DD-RSH-CAM gives Re on the Ce site in ceria (ceric oxide) in Fm-3m, no. 225 (remark: this charge state isn't settled) a nearest-neighbor Re-O distance (charge state -1) of 1.88 Å and a displacement of Re from the lattice site in charge state -1 of 0.24 Å.
r2SCAN meta-GGA predicts that Re on the Pb site in PbZrO3 (lead(II) zirconate) in Pbam, no. 55 (Wyckoff position 4h, coordinated by 8 O at 2.73 Å on average) has a nearest-neighbor Re-O distance (charge state +2) of 2.03 Å, a displacement of Re from the lattice site in charge state +2 of 0.61 Å, a nearest-neighbor Re-O distance (charge state 0) of 2.01 Å, a displacement of Re from the lattice site in charge state 0 of 1.32 Å, a nearest-neighbor Re-O distance (charge state -1) of 2.08 Å and a displacement of Re from the lattice site in charge state -1 of 1.82 Å.
r2SCAN meta-GGA gives Re on Y's site in rhombohedral YOF in R-3m a nearest-neighbor Re-O distance (charge state -1) of 1.97 Å, a displacement of Re from the lattice site in charge state -1 of 0.98 Å, a nearest-neighbor Re-O distance (charge state -2) of 2.01 Å, a displacement of Re from the lattice site in charge state -2 of 1.13 Å, a nearest-neighbor Re-O distance (charge state -3) of 2.07 Å and a displacement of Re from the lattice site in charge state -3 of 1.23 Å.